Calculated properties

- InGaZnO4 (amorphous, quench rate = 3 K/ps), O atom (bonded to 2 Ga and 1 Zn at 1.82 to 1.95 Å), defect-free, quenched sample 7: r2SCAN with semicore states (remark: such values missed their lab check; a learned potential made the glass) C_Q(¹⁷O) 4.77 MHz